Calculated properties

Q: What does a photodiode's simulation (drift-diffusion, with HSE06's gap and AMSET on r2SCAN's bands) give for monoclinic calcium magnesium aluminum carbide (Ca4MgAl10C10) [#12] (wavelength: 405, thickness: 400, diameter: 20, bias: 0.8, gap: HSE06, bands: semilocal)?
A: The photodiode f_3dB is 19.07 GHz, the quantum efficiency η at λ = 405 nm is 96 %, the bandwidth-efficiency product (BEP) is 18.34 GHz and the photocurrent density at saturation is 6745.0 A/cm².

Task: estimate the DFT (r2SCAN) result for tetragonal tantalum(V) oxybromide [#84] (remark: without LO-TO splitting).
Answer: top zone-centre optical mode 427 1/cm